{"formula": "HgCd₂TeSe₂", "sg": "Cm", "xc": "Stillinger-Weber (force field)", "maximum zone-centre vibrational frequency of the computational cell [cm⁻¹]": 241.9}
{"formula": "MgBi₂O₄", "sg": "C2/m", "xc": "LC-ωPBE", "theoretical band gap [eV]": 7.92}
{"formula": "Ba₃OS₂", "sg": "P3̄m1", "xc": "DFT-PBEsol", "static relative permittivity": 37.9}
{"formula": "Na₅LiTePo₂", "sg": "Imm2", "xc": "DFT (r2SCAN)", "maximum zone-centre vibrational frequency of the computational cell [cm⁻¹]": 233.1, "energy of mixing ΔE_mix (reference states: Na₆TePo₂ and Li₆TePo₂, both in space group Immm) [meV per atom]": 17.14}